Calculated properties

r2SCAN+rVV10 predicts that In$_4$Co$_3$Cs in R$\bar{3}$m has a formation energy of 0.0 eV per atom.
r2SCAN+rVV10, averaged at 300 K gives Ga$_2$Se$_3$O$_{12}$ in R$\bar{3}$ a mean hole mass of 9.36 mₑ.
r2SCANh gives K7SmIrTa7O24 in P1 a formation energy of -2.8 eV per atom.
r²SCAN gives OsRe$_{10}$C$_3$N$_2$ in P$\bar{6}$m2 a shear modulus of 252 GPa and a Young's modulus of 631 GPa.
r²SCAN predicts that CrAg$_4$F$_7$ in P2$_1$ has a volume of 14 Å³ per atom.
r2SCAN+rVV10 predicts that pyrochlore Hf$_2$Y$_2$O$_7$(111) surface in Fd$\bar{3}$m (remark: may be polar) has a surface energy of 1.8 J/m².
r²SCAN gives PtNi$_6$Ge in Fm$\bar{3}$m a largest atomic moment of 0.62 μB, a magnetisation of 0.46 T, a size of the spin polarisation at Fermi level of 33 % and a lead of parallel spins over the best other order of 37 meV per magnetic atom.
r²SCAN gives IrSr$_2$O$_5$ in R3 a volume of 14 Å³ per atom.